Simulation summary

When AcPbTlCl₆ in Imm2 is calculated with r²SCAN+rVV10, the net spin moment is 0.0 μ_B/atom.
We ran DFT-r2SCAN on RbAuF2 in R-3m and found that its net spin moment is 0.0 μ_B/atom.
When GeSeS in I2₁2₁2₁ is calculated with DFT-HSE06, the net spin moment is 0.0 μ_B/atom.
When Sc2Rh3In in P4/mmm is calculated with DFT-r2SCAN, the net spin moment is 0.0 μ_B/atom.
When Ni₅Sr₂Ge₃ in R3̄m is calculated with r²SCAN+rVV10, the net spin moment is 0.0 μ_B/atom.
We ran r²SCAN+rVV10 on UHgO₄ in R3̄m and found that its net spin moment is 0.0 μ_B/atom.
We ran r²SCAN+rVV10 on K2NbMo5S6 in Pm and found that its net spin moment is 0.0 μ_B/atom.
We ran DFT (LDA) on In₂PtPdBa in I4mm and found that its net spin moment is 0.0 μ_B/atom.
When In₄Ca₃N₂ in I4/mmm is calculated with r²SCAN+rVV10, the net spin moment is 0.0 μ_B/atom.
We ran r²SCAN+rVV10 on In₂Hg₃Se₆ in R3 and found that its net spin moment is 0.0 μ_B/atom.
We ran r²SCAN+rVV10 on MgRbBr₃ in P6₃/mmc and found that its net spin moment is 0.0 μ_B/atom.
When CrBeF₆ in R3̄ is calculated with r²SCAN+U, the net spin moment is 0.2 μ_B/atom.
We ran DFT-r2SCAN on YAuC in P63/mmc and found that its net spin moment is 0.0 μ_B/atom.
When Yb3SiO in Pnma is calculated with r²SCAN+rVV10, the net spin moment is 0.0 μ_B/atom.
We ran DFT-PBE on LuY2C6 in I4/mmm and found that its net spin moment is 0.0 μ_B/atom.
We ran r²SCAN+rVV10 on CdKGeAs₂ in P1̄ and found that its net spin moment is 0.0 μ_B/atom.
We ran DFT-PBEsol on parkerite-type Bi₂Rh₃Se₂ and found that its net spin moment is 0.0 μ_B/atom.
We ran DFT-r2SCAN on CeS₂ in Fm3̄m and found that its net spin moment is 0.0 μ_B/atom.
We ran DFT-PBEsol on PtZrMg in F4̄3m and found that its net spin moment is 0.2 μ_B/atom.
When Pd₂Mg₃Ca in P6/mmm is calculated with DFT-PBEsol, the net spin moment is 0.0 μ_B/atom.
When demicheleite-(Cl) (BiSCl) is calculated with r²SCAN+rVV10, the net spin moment is 0.0 μ_B/atom.
We ran DFT-r2SCAN on AlLiBr₄ in P2₁/m and found that its net spin moment is 0.0 μ_B/atom.
When Sc₃BCF in P3̄m1 is calculated with DFT-r2SCAN, the net spin moment is 0.0 μ_B/atom.
When Ta4Ni4GeSi3 in Pm is calculated with DFT-r2SCAN, the net spin moment is 0.0 μ_B/atom.
When MoTcAl2Si2 in P4mm is calculated with DFT-r2SCAN, the net spin moment is 0.0 μ_B/atom.
When ScTl₂LiCl₆ in R3̄ is calculated with r²SCAN+rVV10, the net spin moment is 0.0 μ_B/atom.
When TcO₃F in P4̄2₁m is calculated with r²SCAN+rVV10, the net spin moment is 0.0 μ_B/atom.
When Ac₂C₂I in P3₁21 is calculated with DFT-PBEsol, the net spin moment is 0.0 μ_B/atom.
When Sc₂Se₂BrCl in Pmm2 is calculated with HSE06+D3, the net spin moment is 0.0 μ_B/atom.
We ran DFT-r2SCAN on Rh₅Ba₂B₄ in Fmmm and found that its net spin moment is 0.0 μ_B/atom.
When Cd₂CuCsTe₃ in Ama2 is calculated with r²SCAN+rVV10, the net spin moment is 0.0 μ_B/atom.
We ran r²SCAN+rVV10 on LiBa2Bi3 in P4/nmm and found that its net spin moment is 0.0 μ_B/atom.